- AgSnON [Pmc2₁, no. 26]: hybrid DFT (HSE06) net magnetization 0.00 μB per atom
- Ag₂ZnSiSe₂S₂ [C2, no. 5]: DFT (r2SCAN) net magnetization 0.00 μB per atom
- TiIrSi [Pnma, no. 62]: DFT (r2SCAN) net magnetization 0.00 μB per atom
- Pd₆SnBi₂ [I4mm, no. 107]: r²SCAN+rVV10 net magnetization 0.00 μB per atom